Calculations on Cs₃Ag₃Bi₂ (space group No. 166) with r²SCAN+rVV10 yield an energy of formation of -0.33 eV/atom.

With r²SCAN+rVV10, we obtain for half-Heusler ScRhTe an energy of formation of -1.19 eV/atom.

Calculations on Fe13Si2 (space group P-1) with r2SCAN yield an energy of formation of -0.12 eV/atom.

With r2SCAN, we obtain for Hf₂SiAs₂Te (space group No. 115) an energy of formation of -0.58 eV/atom.

With r²SCAN+rVV10, we obtain for Sr2PdZn (space group Amm2) an energy of formation of -0.44 eV/atom.

Calculations on HoAgS₂ (space group No. 156) with r²SCAN+rVV10 yield an energy of formation of -1.56 eV/atom.

With r2SCAN, we obtain for ScInS₃ (space group No. 70) an energy of formation of -1.42 eV/atom.

Calculations on YAsTe (space group No. 62) with r2SCAN yield an energy of formation of -1.36 eV/atom.

Calculations on Mg₂Ga₂Ti₂O₉ (space group No. 165) (non-spin-polarized) with r²SCAN+U yield an energy of formation of -2.87 eV/atom.

With HSE06, we obtain for MnGa7Mo8O32 (space group Fmm2) an energy of formation of -1.86 eV/atom.

With HSE06, we obtain for Ba₁₅MgHf₄Ti₁₂O₄₈ (space group No. 8) an energy of formation of -3.25 eV/atom.

With r2SCAN, we obtain for Y₂GaTe (space group No. 63) an energy of formation of -1.19 eV/atom.